Within transition-state theory on rev-vdW-DF2//r²SCAN+rVV10 (no better than guessing on published processes), the initial uptake of tetrakis(dimethylamido)titanium after the inhibitor bis(dimethylamino)dimethylsilane (100 Pa; a layer with a one-molecule gap in each cell wherever it stays) on pristine Ru(0001) compared to a-SiO2 with a surface OH density of 4.1 per nm² (precursor at 10 Pa) (remark: this method missed its lab check on sticking probabilities; first steps on ideal surfaces, not a film's selectivity; one patch of a glass that a learned potential made; the slab has a lower form; this approach missed its lab check on selectivity; uptake on Ru(0001) may be too high; uptake on SiO2 may be too high) is found to have a log10 of the relative uptake rate on Ru(0001) versus SiO2 at 150 °C of -3.7 and a log10 of the relative uptake rate on Ru(0001) versus SiO2 at 250 °C of -3.8.
A C atom (in CH3O; bonded to 3 H and O) of reacted Si(nPr)(OMe)3 (split into C5H13O2Si (on Mo) and CH3O (on Mo)) on bare (110)-oriented molybdenum surface (coverage 0.65 per nm²) was studied in PBEsol ΔSCF on r²SCAN+rVV10 geometries (remark: its lab check passed, but had no case like this; other products may be lower), where its C 1s binding energy (referenced to the Fermi level, calibrated to one measured line) equals 286.06 eV.
A Ga atom (bonded to 6 O; 3.73 Å from the defect) at interstitial H (charge -1; as H on metal; nearest metals Ga at 1.6 Å, Ga at 1.7 Å, Ga at 2.9 Å, Ga at 3.1 Å and Ga at 3.2 Å) in amorphous In-Ga-Zn oxide (In:Ga:Zn = 1:4:1) was studied in r²SCAN (remark: not checked against measurements; a learned potential made the glass; usually not the lowest form at this charge; without the cell's charged background, about 0.2 eV higher per unit of positive charge; with the core hole its sign may differ), where its Ga 1s XPS binding energy shift (initial-state approximation) referenced to the mean of all Ga sites in the defect-free film equals -0.33 eV and its Ga 1s BE shift (initial state only, same atom, defective minus pristine) equals 0.01 eV.
Within PBEsol, the rutile phase of TiO2 ((100) film clamped to the lattice of WO2, space group C2, the ideal rutile cell's axes, single domain at 0 K and fixed strain) (remark: the same calculation in r2SCAN+rVV10 missed its lab check; undoped rutile TiO2 comes out much too soft) is found to have a ⟨εs⟩ of 96.7, an out-of-plane static κ of 61.6, a static k-value in the a direction of 61.6, an εb(0) of 87.5 and a static permittivity parallel to the c axis of 141.
Within r²SCAN+rVV10, a Hf atom (in Cl3Hf; bonded to 3 Cl, and to 4 Si and 3 Co of the surface) of reacted HfCl4 (split into Cl3Hf (on Co and Si) and Cl (on Co and Si)) on uncovered (111) face of CoSi2 with a terminal silicon–cobalt–silicon trilayer (coverage 0.91 per nm²) (remark: other products may be lower) is found to have a smallest bond length d(Hf–Cl) of 2.33 Å, a longest Hf–Cl bond length of 2.51 Å, a shortest adsorbate–surface Hf–Si distance of 2.68 Å, a maximum bond length r_max(Hf–Si_surf) of 3.05 Å, a shortest adsorbate–surface Hf–Co distance of 2.93 Å and a maximum bond length r_max(Hf–Co_surf) of 3.14 Å.
Within RPBE, the Σ5 (210)[001] symmetric tilt grain boundary in fluorite NiSi2 (remark: not checked against measurements; a lower structure may exist; the cut leaves faces that lie above the crystal's plain ones) is found to have an ideal work of separation of 1.66 J/m^2.
amorphous indium zinc oxide (2:1 In:Zn) with one O replaced by N (at an O site originally bonded to Zn at 2.09 Å, In at 2.15 Å, In at 2.17 Å, In at 2.21 Å) was studied in HSE06 (remark: a learned potential made the glass; not checked against measurements, and a related check on crystals missed; the RPA puts such levels lower in energy; one site in one model), where its (+1/-1) transition level below the conduction band equals 0.20 eV.
Within RPBE//r²SCAN+rVV10, the reaction H* + Cl* → HCl(g) (recombinative desorption) at the two atoms of one dimer (Si-H and Ge-Cl) on clean Si(001)-(2×1) apart from the reaction site (2.36 nm² cell) (remark: r2SCAN+rVV10 missed its lab check on barriers; no saddle was found) is found to have an E_act of 1.68 eV.